Crystal; Symmetry; Functional; Density [g/cm^3]; Energy relative to competing phases [meV/atom]; Energy of cohesion [eV atom⁻¹]
CrVO3(OH); Pm; DFT-r2SCAN; 4.53; 26; 5.33